Calculated properties

Calculations on F on N's site next to a vacancy of Ga in wurtzite GaN (space group P63mc) (charge +2, spin 3/2, about Cs symmetry, nucleus: Ga with 4 N at 1.93 to 1.94 Å, 1.93 Å from the atom with the most spin, mean of 2 alike, the lower in isotropic coupling's size of 2 such) with r2SCAN on HSE06 geometries (remark: a state with opposed spins is lower; the ground state is unsure; the isotropic part lacks core polarization; in a test radical the isotropic part was over 25% off the all-electron value) yield a ⁶⁹Ga isotropic hyperfine coupling of -37.1 MHz and a ⁶⁹Ga anisotropic hyperfine parameter b (A∥ = a + 2b) of -0.32 MHz.
With DFT-HSE06, we obtain for the Mg–H complex (Mg_Ga–H_i) in monoclinic Ga2O3 (charge +1, spin 1/2, on the Ga site with 6 O at a mean 2.00 Å, about C1 symmetry, nucleus: Ga with 6 O at 1.93 to 2.11 Å, 2.11 Å from the atom with the most spin) (remark: the isotropic part lacks core polarization) a ⁶⁹Ga isotropic hyperfine coupling of -38.3 MHz and a ⁶⁹Ga anisotropic hyperfine parameter b (A∥ = a + 2b) of -0.36 MHz.
Calculations on Sn on Ga's site next to a vacancy of Zn in InGaZnO4 (space group P2/m) (Ga and Zn ordered in rows, charge 0, spin 1/2, about C1 symmetry, nucleus: Ga with 5 O at 1.86 to 2.18 Å, 4.46 Å from the atom with the most spin) with DFT-HSE06 (remark: this charge is never the stable one; the isotropic part lacks core polarization) yield a ⁶⁹Ga isotropic hyperfine coupling of -6.17 MHz and a ⁶⁹Ga anisotropic hyperfine parameter b (A∥ = a + 2b) of 0.38 MHz.